DFT results

β-Si3N4(0001) with 6.0 NH2 and 6.0 NH per nm², reaction N-H* + HfCl4 → N-HfCl3* + HCl (first ligand exchange), 1.50 nm² cell / RPBE//r2SCAN+rVV10 (remark: not checked against measurements) / energy of the separated products relative to the separated reactants: 0.83 eV / reaction energy ΔE, separated reactants → separated products, at the most favorable site found: 0.59 eV / energy of the adsorbed products relative to the separated reactants, before desorption: 0.87 eV / desorption energy of the gaseous product: -0.04 eV
the reaction Ru(dmbd)(CO)2* → Ru(CO)2* + dmbd* on Ru(0001), dmbd: 2,3-dimethylbutadiene / RPBE//rev-vdW-DF2 (remark: this method puts whole depositions too far uphill) / reaction energy at infinite separation of the adsorbed species: 0.40 eV
low-cristobalite SiO2(101) with 4.9 single silanol groups per square nanometre, reaction O-H* + Hf(NEt2)4 → O-Hf(NEt2)3* + HNEt2 (first ligand exchange), 1.63 nm² surface cell / RPBE//r2SCAN+rVV10 (remark: not checked against measurements; other bonds change too) / energy of the separated products relative to the separated reactants: -1.49 eV
formation of 2 carbon adatoms from surface-bound C2 on the rhodium (211) face / rev-vdW-DF2 (remark: not checked against measurements) / reaction energy at infinite separation of the adsorbed species: -0.57 eV
Ta(NH3)Br5* dissociation to Ta(NH3)Br4* + Br* over ε-TaN(10-11) with N termination / rev-vdW-DF2 (remark: this method puts whole depositions too far uphill) / reaction energy at infinite separation of the adsorbed species: -3.50 eV
Si0.5Ge0.5(100)-(2×1), with one F on each dimer atom, etch step F(g) → F (on the site's own Ge), with none of the surface's bonds parted (the first reaction of F• near the Ge-Ge back bond of (*Ge)2GeF2; once the site has reacted with 1 F2), 1.22 nm² surface cell / HSE06-D3(BJ)//r2SCAN+rVV10 (remark: not checked against measurements; its electronic state is in doubt; one random arrangement of the alloy) / ΔE_rxn (separated reactants → product): -2.62 eV
otherwise clean Ge(001)-2×1 under +1.5% in-plane strain, reaction SiH2* → SiH* + H* (decomposition of an adsorbed fragment; the group's H moves to a surface Ge atom that is bonded to its site) bridging neighbouring atoms of two dimers in one row (Ge and Ge), 2.64 nm² surface cell / rev-vdW-DF2//r2SCAN+rVV10 (remark: not checked against measurements) / reaction energy to the product, at the best site found: -0.46 eV
amorphous Ta2O5 with 4.7×10¹⁴ OH/cm², reaction [C2H5O]* + MoO2Cl2 → Cl* + [C2H5O]MoO2Cl at a full inhibitor layer of ethanol (bound by EtOH + OH* → C2H5O* + H2O; 4.7 per nm²), less one molecule per cell,, 1.27 nm² supercell / rev-vdW-DF2//r2SCAN+rVV10 (remark: not checked against measurements; in the adsorbed product the ligand only bridges to the surface; one patch of a glass that a learned potential made; the slab has a lower form) / ΔE, separated reactants → adsorbed products: -0.62 eV